DFT results

Compound & Space group & Case & Functional & Remark & Total spin moment m$_s$ of the cell [Bohr magnetons] & Largest single-site spin moment (m$_{max}$) [Bohr magnetons] \\
\hline
CaHf$_2$O$_5$ & Cmcm & H$_\text{O}$ center (next to 2 Ca and 2 Hf), site fraction 1/20 & PBE & - & 1 & 0.251 \\
rock-salt PbSe & - & neutral V$_\text{Se}$ center, supercell size: 32 atoms & PBEsol & doubtful: the moment doesn't fit the electron count, so bands are partly filled on this k-mesh & 0.750 & 0.025 \\
LiAlO2 & P41212 & neutral Li vacancy, 32-atom cell & r2SCAN & - & 1 & 0.169 \\
ScInAl2O6 & R3 & Sn substituting for Al (site 1 of 2), 1 in 8 & PBEsol & doubtful & 0.015 & 0.000 \\
ordered Ga$_3$Al$_6$P$_{1.5}$As$_{6.5}$Si & P3 & two solute atoms far from each other & LDA & doubtful: the moment doesn't fit the electron count, so bands are partly filled on this k-mesh & 0.693 & 0.038 \\
Na9Sb2P & C2/m & Ge substituting for Sb, 1 in 4 & PBE & doubtful: the moment doesn't fit the electron count, so bands are partly filled on this k-mesh & 0.782 & 0.520 \\
ordered Mo$_{0.5}$W$_{0.5}$Se$_2$ & P$\bar{3}$m1 & Sb$_\text{Mo}$ center, Sb doping level: 25% & optB86b-vdW & doubtful & 0.002 & 0.001 \\
ordered AlAs$_{0.5}$P$_{0.5}$ & P$\bar{4}$m2 & neutral V$_\text{As}$ center, supercell size: 32 atoms & r2SCAN & - & 1 & 0.043 \\